Calculated properties

Task: estimate the r²SCAN+rVV10 result for orthorhombic Cs2Li2HfPo4 (C222, #21).
Answer: formation energy from the elements -0.99 eV/atom

Q: What does r²SCAN+rVV10 give for triclinic C17H17N3OS (P-1, #2)?
A: The formation energy from the elements is -0.04 eV/atom.

Q: What does r²SCAN give for orthorhombic Fe5Ir3 (Cmmm, #65)?
A: The formation energy from the elements is -0.17 eV/atom.

Q: What does r²SCAN give for tetragonal FeNiIr2 (I-4m2, #119)?
A: The formation energy from the elements is -0.07 eV/atom.

Task: estimate the r²SCAN result for SnF2 (P42/mnm).
Answer: formation energy from the elements -2.21 eV/atom
Experiment gives SnF2 (C2/c) a formation enthalpy of -648.5 kJ/mol, or -2.24 eV/atom (298.15 K).

Q: What does r²SCAN+rVV10 give for triclinic CsAg2TiCl8 (P-1, #2)?
A: The formation energy from the elements is -1.44 eV/atom.

Task: estimate the r²SCAN result for trigonal Pd4Cu7Au (P-3m1, #164).
Answer: formation energy from the elements -0.08 eV/atom

Task: estimate the r²SCAN result for orthorhombic LaAg3In2 (Cmmm, #65).
Answer: formation energy from the elements -0.34 eV/atom

Q: What does r²SCAN+rVV10 give for monoclinic La6Sb2Te3Se (C2/m, #12)?
A: The formation energy from the elements is -1.83 eV/atom.

Task: estimate the r²SCAN result for orthorhombic K2BO2(OH) (Pnma, #62).
Answer: formation energy from the elements -2.04 eV/atom

Q: What does r²SCAN give for orthorhombic CaNi5Sn3 (Cmcm, #63)?
A: The formation energy from the elements is -0.22 eV/atom.

Q: What does r²SCAN+rVV10 give for monoclinic C7H13N3O3 (P21, #4)?
A: The formation energy from the elements is -0.42 eV/atom.

Q: What does r²SCAN give for monoclinic V8Mn2Co (C2/m, #12)?
A: The formation energy from the elements is -0.10 eV/atom.

Task: estimate the r²SCAN result for monoclinic Sr2AmSbO6 (P21/c, #14).
Answer: formation energy from the elements -2.73 eV/atom

Task: estimate the r²SCAN+U result for CuCo2F6 (P42/mnm).
Answer: formation energy from the elements -2.18 eV/atom

Q: What does r²SCAN give for BaSrZnGa (F-43m)?
A: The formation energy from the elements is -0.27 eV/atom.